CdCN<sub>2</sub> (cadmium cyanamide) (space group R-3m) was studied in LDA, where its theoretical band gap equals 2.17 eV. Fe6MnPdB4 (space group Amm2) was studied in HISS, where its theoretical band gap equals 0.00 eV. Within DSH, Rb2HgTe (space group Fm-3m) (on the lattice of K2HgTe) is found to have a theoretical band gap of 2.89 eV. Within HSE06, GaBNP (space group Pmc2<sub>1</sub>) (-3.6% uniaxial strain along [100], other dimensions held) is found to have a theoretical band gap of 1.25 eV.